C2N4O4Te3 [C2/c, no. 15], +2% axial strain in the [100] direction by HSE06+D3 → computed smallest valence-to-conduction band gap at the same k-point 1.319 eV
Cs2PbHgCl6 [Fm-3m, no. 225], -2.4% axial strain in the [111] direction by r2SCAN → computed smallest valence-to-conduction band gap at the same k-point 2.504 eV
9R-BaSiO3, biaxial ε∥ = -1.5%, (0001) plane by PBEsol → computed smallest valence-to-conduction band gap at the same k-point 4.229 eV
In3AlP2As2 [Cmm2, no. 35] by r2SCAN0 → computed smallest valence-to-conduction band gap at the same k-point 2.364 eV
FrKGaAgCl6 [F-43m] by TM → computed smallest valence-to-conduction band gap at the same k-point 1.117 eV
In2Ga2SSe5 [Cm, no. 8] by LDA → computed smallest valence-to-conduction band gap at the same k-point 0.231 eV
ordered AlP0.5As0.5 [R3m, no. 160], -2.4% equibiaxial strain in (10-10), other strain components zero by LDA → computed smallest valence-to-conduction band gap at the same k-point 2.026 eV
PS2 [C2/m] by HSE06+D3 → computed smallest valence-to-conduction band gap at the same k-point 2.169 eV, directional harmonic mean hole mass ⟨1/mh*⟩⁻¹ 0.323 m₀
C4H9PO4Se [Pc, no. 7] by DD-r2SCANH → computed smallest valence-to-conduction band gap at the same k-point 7.121 eV
BaCa3Mg4Bi4H4 [I4mm, no. 107] by HSE06 → computed smallest valence-to-conduction band gap at the same k-point 0.585 eV
InSiTe3, two-dimensional crystal by GLLB-SC → computed smallest valence-to-conduction band gap at the same k-point 1.602 eV
C3Te8 [P-1, no. 2] by rev-vdW-DF2 → computed smallest valence-to-conduction band gap at the same k-point 0.363 eV